First-principles data

Crystal, Space group, Method, Heat of formation [eV/atom]
AuCuCaSi₂, I-4m2, r2SCAN meta-GGA, -0.48
Fe₂₁Ta₂B₆, Fm-3m, r2SCAN meta-GGA, -0.17